{"compound": "amorphous Al2O3 with 7.2 F per nm²", "system": "surface Al atom (bonded to 3 O and F, and to C of the adsorbate; 1.4 Å below the adsorbate-free surface's top heavy atom) beside reacted GaMe3 (split into C2H6Ga (on F) and CH3 (on Al)), coverage 0.90 per nm²", "method": "r2SCAN ΔSCF on r2SCAN+rVV10 geometries", "remark": "its lab check passed, but had no case like this; one small patch, and a learned potential made the glass; the surface is metastable, as it has a lower form; its calibration, in a metal, may not carry over; other products may be lower", "Al 2p3/2 binding energy (referenced to the vacuum level of the adsorbate-free surface, calibrated to one measured line) [eV]": 81.00}
{"compound": "clean NiAl(110)", "system": "surface Al atom (bonded to 6 Ni and 4 Al, and to F of the adsorbate; 0.1 Å above the adsorbate-free surface's top heavy atom) beside intact adsorbed TiF4, adsorbed at an areal density of 1.08/nm²", "method": "PBEsol ΔSCF on r2SCAN+rVV10 geometries", "remark": "its lab check passed, but had no case like this; its calibration, in a metal, may not carry over", "Al 2p3/2 XPS peak position on a Fermi-referenced binding-energy scale calibrated with one measured line [eV]": 73.00}
{"compound": "amorphous SiO2 surface at a coverage of 4.1 Si-CH3 groups per nm²", "system": "Al atom (bonded to 3 C, and to O of the surface) of intact adsorbed AlEt3, adsorbed at an areal density of 0.69/nm²", "method": "r2SCAN ΔSCF on r2SCAN+rVV10 geometries", "remark": "its lab check passed, but had no case like this; one small patch, and a learned potential made the glass; its calibration, in a metal, may not carry over; at best metastable, as a reacted form is lower", "Al 2p3/2 binding energy (referenced to the vacuum level of the adsorbate-free surface, calibrated to one measured line) [eV]": 76.97}
{"compound": "clean AlN(10-10)", "system": "surface Al atom (bonded to 3 N, and to C of the adsorbate; 0.1 Å below the adsorbate-free surface's top heavy atom) beside reacted SiMe3Cl (split into C3H9Si (on Al and N) and Cl (on Al)), adsorbed at an areal density of 1.08/nm²", "method": "r2SCAN ΔSCF on r2SCAN+rVV10 geometries", "remark": "its lab check passed, but had no case like this; its calibration, in a metal, may not carry over; other products may be lower", "Al 2p3/2 binding energy (referenced to the vacuum level of the adsorbate-free surface, calibrated to one measured line) [eV]": 78.17}
{"compound": "bare Ir(111)", "system": "Al atom (in CH3Al; bonded to C, and to 3 Ir of the surface) of reacted AlHMe2 (split into CH3Al (on Ir), H (on Ir) and CH3 (on Ir)), coverage 0.98 per nm²", "method": "r2SCAN ΔSCF on r2SCAN+rVV10 geometries", "remark": "its lab check passed, but had no case like this; its calibration, in a metal, may not carry over; other products may be lower", "Al 2p3/2 XPS peak position on a Fermi-referenced binding-energy scale calibrated with one measured line [eV]": 72.34}
{"compound": "clean NiSi(010) surface (indexed in Pnma with b as the shortest axis)", "system": "Al atom (bonded to 3 H and N, and to 2 Ni and Si of the surface) of intact adsorbed AlH3(NMe3), adsorbed at an areal density of 0.89/nm²", "method": "r2SCAN ΔSCF on r2SCAN+rVV10 geometries", "remark": "its lab check passed, but had no case like this; the thin slab distorts; the surface is metastable, as it has a lower form; its calibration, in a metal, may not carry over; at best metastable, as a reacted form is lower", "Al 2p3/2 XPS peak position on a Fermi-referenced binding-energy scale calibrated with one measured line [eV]": 73.88}
{"compound": "clean RuAl(110)", "system": "surface Al atom (bonded to 6 Ru and 3 Al, and to C and Ru of the adsorbate; level with the adsorbate-free surface's top heavy atom) beside intact adsorbed tricarbonyl(2,3-dimethylbutadiene)ruthenium, adsorbed at an areal density of 1.00/nm²", "method": "PBEsol ΔSCF on r2SCAN+rVV10 geometries", "remark": "its lab check passed, but had no case like this; its calibration, in a metal, may not carry over; at best metastable, as a reacted form is lower", "Al 2p3/2 XPS peak position on a Fermi-referenced binding-energy scale calibrated with one measured line [eV]": 72.12}
{"compound": "adsorbate-free Al(111)", "system": "surface Al atom (bonded to 7 Al, and to Cl of the adsorbate; 0.3 Å above the adsorbate-free surface's top heavy atom) beside the adsorbed product of the step MoO2Cl2 → MoOCl2* + O*, adsorbed at an areal density of 0.91/nm²", "method": "RPBE ΔSCF on r2SCAN+rVV10 geometries", "remark": "its lab check passed, but had no case like this; the product may have lower forms", "Al 2p3/2 XPS peak position on a Fermi-referenced binding-energy scale calibrated with one measured line [eV]": 73.11, "XPS chemical shift of Al 2p3/2 from the substrate component [eV]": 0.46}